Simulation summary

According to HSE06+SOC, In0.875Ga0.125As/Al0.5Ga0.5As0.4375Sb0.5625 on In0.375Al0.625As(001) has a band offset CBM(Al0.5Ga0.5As0.4375Sb0.5625) − CBM(In0.875Ga0.125As) of 1.13 eV, a band offset VBM(In0.875Ga0.125As) − VBM(Al0.5Ga0.5As0.4375Sb0.5625) of -0.160 eV, a calculated Eg(In0.875Ga0.125As) of 0.376 eV and a calculated Eg(Al0.5Ga0.5As0.4375Sb0.5625) of 1.35 eV.
At the r2SCAN level, Ta2Be (I4/mcm) shows a calculated band-gap energy of 0.00 eV.
According to r²SCAN+rVV10, fcc Pd(111)/orthorhombic PbO(100) has a closest atomic contact across the interface of 2.68 Å and an interface dipole Δ of 1.71 eV.
According to r²SCAN+rVV10, orthorhombic Co2Si(001)/cubic C(110), lattice match 3 has a closest atomic contact across the interface of 1.99 Å.
According to r²SCAN+rVV10 with HSE06 band edges, a C49 ZrSi2(010)/hexagonal AlN(10-10) Schottky contact, lattice match 2 (remark: this method failed a lab check: a barrier's change between two metals on one substrate) has an electron injection barrier of 2.74 eV and a hole injection barrier of 2.91 eV.
According to HSE06+SOC, In0.5625Ga0.4375As/In0.625Al0.375As on InAs(001) has a band offset CBM(In0.625Al0.375As) − CBM(In0.5625Ga0.4375As) of 0.404 eV, a band offset VBM(In0.5625Ga0.4375As) − VBM(In0.625Al0.375As) of 0.233 eV, a calculated Eg(In0.5625Ga0.4375As) of 0.208 eV and a calculated Eg(In0.625Al0.375As) of 0.845 eV.
According to r²SCAN+rVV10, hexagonal SrTa4O11(10-12)/cubic BeS(110) has a work of separation W_sep of 0.978 J/m2, a closest atomic contact across the interface of 1.54 Å and an interface dipole Δ of -2.11 eV.
At the r²SCAN+rVV10 level, Fm-3m Au(100) on P6/mmm YSi2(10-10), fit 3 shows a work of separation W_sep of 2.93 J/m2, a closest atomic contact across the interface of 2.46 Å and an interfacial contact potential of 0.588 eV.
At the r²SCAN+rVV10 with HSE06 band edges level, the cubic NaBr(110)/tetragonal K2PtCl4(001) interface, lattice match 2 shows a band offset VBM(NaBr) − VBM(K2PtCl4) of -0.951 eV and a band offset CBM(NaBr) − CBM(K2PtCl4) of 1.32 eV.
At the r²SCAN+rVV10 level, fcc Pt(100)/monoclinic B4C(010) shows a closest atomic contact across the interface of 1.99 Å.
At the r²SCAN+rVV10 level, cubic VN(100)/hexagonal ScTe(10-11) shows a work of separation W_sep of 1.72 J/m2, a closest atomic contact across the interface of 2.10 Å and an interfacial contact potential of 0.144 eV.
According to r²SCAN+rVV10 with HSE06 band edges, the cubic NaF(100)/rhombohedral NaScO2(10-14) interface has a band offset VBM(NaF) − VBM(NaScO2) of -3.34 eV and a band offset CBM(NaF) − CBM(NaScO2) of -0.293 eV.
At the r²SCAN+rVV10 level, P42/mnm MgF2(100) on R-3m NiCl2(0001) shows a work of separation W_sep of 0.186 J/m2, a closest atomic contact across the interface of 3.07 Å and an interface dipole Δ of 0.180 eV.
According to r²SCAN+rVV10 with HSE06 band edges, the cubic ZnS(100)/perovskite YScO3(100) interface, lattice match 2 has a band offset VBM(ZnS) − VBM(YScO3) of 1.80 eV and a band offset CBM(ZnS) − CBM(YScO3) of -1.09 eV.
At the r2SCAN level, a Ho contact on CdS(0001) shows a specific interface energy γi of -4.02 J/m2.
At the r²SCAN+rVV10 level, cubic BaF2(111)/rhombohedral Fe2O3(0001) shows a work of separation W_sep of 0.799 J/m2, a closest atomic contact across the interface of 1.99 Å and an interface dipole Δ of -0.292 eV.